Computed values

1. a-Si3N4 surface bearing 4.3 NH2 groups and 4.3 NH groups per nm², (1-ethyl-1,4-cyclohexadiene)(ethylbenzene)ruthenium adsorbed on a full inhibitor layer of acetylacetone (enol) (bound by Hacac + NH2* → C5H7O2* + NH3; 3.4 per nm²), less one molecule per cell,, 1.16 nm² cell, gas at 10 Pa: transition-state theory on HSE06-D3(BJ)//r2SCAN+rVV10 (remark: not checked against measurements; one patch of a glass that a learned potential made; the slab has a lower form; with estimated vibrations) log10 of the equilibrium fractional coverage by the intact molecule at 250 °C, ignoring reactions -8.0
2. disordered RuO2 layer on Ru(0001), with 3.8 OH per nm² (a model of ruthenium's native oxide), tetrakis(dimethylamido)hafnium adsorbed on a full inhibitor layer of acetic acid (bound by AcOH + OH* → C2H3O2* + H2O; 3.8 per nm²), 1.57 nm² cell, gas at 10 Pa: transition-state theory on optB88-vdW//r2SCAN+rVV10 (remark: not checked against measurements; its electronic state is in doubt; one patch of a glass that a learned potential made; with estimated vibrations) log10 of the equilibrium fractional coverage by the intact molecule at 250 °C, ignoring reactions -5.1
3. wurtzite CoO(0001) with 5.7 bridging OH per nm² (a model of cobalt's native oxide), MoCl5 adsorbed on a full inhibitor layer of acetic acid (bound by AcOH + OH* → C2H3O2* + H2O; 5.7 per nm²), less one molecule per cell,, 1.40 nm² cell, gas at 10 Pa: transition-state theory on r2SCAN+rVV10 (remark: not checked against measurements; it binds more strongly between the inhibitors; with estimated vibrations) log10 of the equilibrium fractional coverage by the intact molecule at 400 °C, ignoring reactions -2.8
4. clean TiN(100) surface, tricarbonyl(trimethylenemethane)ruthenium adsorbed on a full inhibitor layer of 3-hexyne (bound by hexyne → C6H9* + ½ H2; 2.8 per nm²), less one molecule per cell,, 1.78 nm² cell, gas at 10 Pa: transition-state theory on optB88-vdW//r2SCAN+rVV10 (remark: not checked against measurements; its electronic state is in doubt; with estimated vibrations) log10 of the equilibrium fractional coverage by the intact molecule at 250 °C, ignoring reactions -6.0